| Compound | Space group | System | Theory | Result |
|---|---|---|---|---|
| GaAlSSe2 | Cc | -1.5% biaxial strain in the (001) plane | DFT-PBEsol | total energy per atom referenced to zero strain 2.816 meV atom⁻¹; average in-plane stress (tensile positive) -1.343 GPa |
| zinc-blende beryllium telluride | - | ε_[001] = -1.5%, uniaxial | TM | total energy per atom referenced to zero strain 1.174 meV atom⁻¹; uniaxial stress (tension positive) -1.120 GPa |
| germanium(IV) oxide | Pna2₁ | ε_[100] = +1%, uniaxial | DFT (LDA) | total energy per atom referenced to zero strain 0.045 meV atom⁻¹; uniaxial stress (tension positive) 0.350 GPa |
| CrIr₃ | Pm3̄m | (110)-plane biaxial strain: -1.5% | PET-OMat-S (machine-learned potential) | total energy per atom referenced to zero strain 13.93 meV atom⁻¹; average in-plane stress (tensile positive) -10.96 GPa |
| Sr₂Au₂ZnSi₅ | Amm2 | ε_[100] = +1%, uniaxial | MACE-MPA-0 (machine-learned potential) | total energy per atom referenced to zero strain 0.318 meV atom⁻¹; uniaxial stress (tension positive) 0.512 GPa |
| weberite-type La₃TaO₇ | - | ε_[010] = -3%, uniaxial | PET-MAD-S 1.6+D3(BJ) (machine-learned potential) | total energy per atom referenced to zero strain 5.504 meV atom⁻¹; uniaxial stress (tension positive) -4.137 GPa |
| Ga₄Se₃S₅ | P1 | (001)-plane biaxial strain: -2.4% | PET-OMat-S (machine-learned potential) | total energy per atom referenced to zero strain 2.511 meV atom⁻¹; average in-plane stress (tensile positive) -0.421 GPa |
| SrLaPSe | R3m | (0001)-plane biaxial strain: +1.6% | DFT-PBEsol | total energy per atom referenced to zero strain 4.569 meV atom⁻¹; average in-plane stress (tensile positive) 1.587 GPa |